Computed values

According to r2SCAN, an O atom (neighbours Zn at 1.91 Å (which has 4 O), Ga at 1.97 Å (5 O), In at 2.10 Å (5 O); 3.74 Å from the defect) at an O vacancy holding one H (charge -1; as H on metal; the missing O was bonded to 2 In and 2 Ga; nearest metals Ga at 2.1 Å, In at 2.4 Å, Ga at 2.4 Å, In at 2.8 Å and In at 3.2 Å) in amorphous InGaZnO4 (cooled at 270 K/ps) (remark: such values missed their lab check; a learned potential made the glass; it may ionize in a larger cell; metals trap two of the electrons, and in HSE06 such forms are almost never as stable as charge +1; includes a lasting rearrangement of the glass) has a ¹⁷O quadrupolar coupling constant C_Q of 3.85 MHz and an asymmetry parameter of the nuclear quadrupole interaction of 0.13.
According to r²SCAN on r²SCAN+rVV10 geometries, a Cl atom (in AlCl2; bonded to Al; accepting 2 H bonds from O) of the adsorbed product of the step O-H* + AlCl3 → O-AlCl2* + HCl on amorphous SiO2 with 4.1 OH per nm² (coverage 0.69 per nm²) (remark: one small patch, and a learned potential made the glass; the surface is metastable, as it has a lower form; the product may have lower forms) has a Cl Bader charge (ground state) of -0.79 e, a Bader charge of Cl with the core hole (hole charge included) of 0.03 e and an extra electrons in the adsorbate's Bader volumes with the core hole relative to the ground state (overestimate of charge transfer) of 0.12.